According to PBE+D2, a Se-for-N substitution (site 3 of 4) in monoclinic Si2GeN4 [#11] (1 of 16 replaced) has a M_tot per cell of 1 μ_B and a highest spin moment of any atom of 0.207 μ_B.